{"formula": "Ag₂CuAsO₄", "sg": "#1", "case": "Cl_O center (site 3 of 4), 1 out of 16", "xc": "TPSSh", "theoretical gap between the highest occupied and lowest unoccupied levels [eV]": 0.637, "net spin magnetic moment per cell [μB]": 1, "largest local spin magnetic moment μ_spin [μB]": 0.678}
{"formula": "wurtzite-stannite copper zinc silicon selenide", "case": "Pb_Si center, 1 out of 4", "xc": "DSH", "theoretical gap between the highest occupied and lowest unoccupied levels [eV]": 1.228}
{"formula": "PbSnS₂", "sg": "#12", "case": "V_S (q = 0) center (site 4 of 4), 48-atom host supercell", "xc": "r²SCAN+SOC", "theoretical gap between the highest occupied and lowest unoccupied levels [eV]": 0.000}
{"formula": "pyrite-type lead dioxide", "sg": "#205", "case": "Ag_Pb center, 1 out of 8", "xc": "vdW-DF-cx", "theoretical gap between the highest occupied and lowest unoccupied levels [eV]": 0.000}
{"formula": "ordered Mg₀.₁₂₅Cd₀.₁₂₅Hg₀.₇₅S", "sg": "#111", "case": "Se_S center (next to 1 Cd and 3 Hg), 1 out of 16", "xc": "SG4", "theoretical gap between the highest occupied and lowest unoccupied levels [eV]": 0.084}
{"formula": "Ga₇P₂As₃Sb₂", "sg": "#160", "case": "N_P center (site 1 of 2), dopant: N, 25%", "xc": "BEEF-vdW", "theoretical gap between the highest occupied and lowest unoccupied levels [eV]": 0.000}
{"formula": "Fe₄TiSi₃", "sg": "#123", "xc": "r2SCAN meta-GGA", "theoretical gap between the highest occupied and lowest unoccupied levels [eV]": 0.166}
{"formula": "Hg₄Zn₃Se₂Te₅", "sg": "#8", "xc": "SG4", "theoretical gap between the highest occupied and lowest unoccupied levels [eV]": 0.000}
{"formula": "LiZnCl₃", "case": "V_Cl (q = 0) center (2-fold site) in a sheet, 40-atom host supercell", "xc": "r²SCAN+rVV10", "theoretical gap between the highest occupied and lowest unoccupied levels [eV]": 1.260}
{"formula": "ordered Sn₀.₂Si₀.₈", "sg": "#119", "xc": "DFT-LDA", "theoretical gap between the highest occupied and lowest unoccupied levels [eV]": 0.106}
{"formula": "Rb₄CuSi₂O₇", "sg": "#2", "case": "Oᵢ (q = 0) center, 28-atom host supercell", "xc": "optPBE-vdW", "theoretical gap between the highest occupied and lowest unoccupied levels [eV]": 0.829}
{"formula": "chalcopyrite CuGaSe2", "sg": "I-42d", "xc": "vdW-DF2", "theoretical gap between the highest occupied and lowest unoccupied levels [eV]": 0.066}